DFT results

α-cristobalite SiO2(101) with 4.9 F per nm², etch step (*O)SiF3 + H2O(g) → *OH + SiF3(OH)(g) (H2O breaking the last Si-O back bond; once the site has reacted with 2 HF), 1.63 nm² cell | transition-state theory on HSE06-D3(BJ)//r2SCAN+rVV10 (remark: r2SCAN+rVV10 missed its lab check on barriers) | decadic logarithm of the barrier-crossing frequency per vacant site in s⁻¹ from the gas at 1 Torr and 25 °C -12.2 | decadic logarithm of the barrier-crossing frequency per vacant site in s⁻¹ from the gas at 1 Torr and 250 °C -6.2 | decadic logarithm of the barrier-crossing frequency per vacant site in s⁻¹ from the gas at 1 Torr and 600 °C -2.8 | log10(k/s⁻¹) for barrier crossing from the adsorbed state at 25 °C -9.2 | log10(k/s⁻¹) for barrier crossing from the adsorbed state at 250 °C -0.1 | log10(k/s⁻¹) for barrier crossing from the adsorbed state at 600 °C 4.7